Boltzmann transport with scattering in proportion to the density of states (r2SCAN's bands fitted to HSE06's, with spin-orbit coupling) gives AgCuB2Se4 (space group P2221) (temperature: 900, bands: hse06, doping: 19) a Seebeck coefficient at 900 K and an electron concentration of 10¹⁹ cm⁻³ (scattering rate proportional to the DOS) of -267 uV/K and a S (p = 10¹⁹ cm⁻³, T = 900 K, 1/τ ∝ DOS) of 356 uV/K. Boltzmann transport with scattering in proportion to the density of states (r2SCAN's bands fitted to HSE06's, with spin-orbit coupling) gives AgCu3O2 (space group #166) (temperature: 900, bands: hse06, doping: 19) a Seebeck coefficient at 900 K and an electron concentration of 10¹⁹ cm⁻³ (scattering rate proportional to the DOS) of -455 uV/K and a S (p = 10¹⁹ cm⁻³, T = 900 K, 1/τ ∝ DOS) of 417 uV/K.